{"compound": "Li4U3TiS8", "space_group": "R-3m", "method": "r2SCAN meta-GGA", "volume [A^3/atom]": 20}
{"compound": "MnRh4ZnGa2", "space_group": "P4/mmm, No. 123", "method": "r2SCAN meta-GGA", "density of electronic states at ε_F [per eV per atom]": 0.38}
{"compound": "ordered Rb0.5Na0.5SnAs", "space_group": "P3m1, No. 156", "method": "r²SCAN+rVV10 shifted to the HSE06 gap", "long-wavelength refractive index": 3.16, "electronic dielectric constant": 10.0, "index of refraction at 589 nm": 3.94, "static electronic birefringence": 0.300, "Δn(589 nm)": 1.193, "direct absorption edge (α = 1 μm⁻¹) [eV]": 1.15}
{"compound": "strontium manganite", "space_group": "C2/c, No. 15", "method": "r²SCAN+U", "closest Mn–O contact distance [Å]": 1.89, "closest Sr–O contact distance [Å]": 2.59}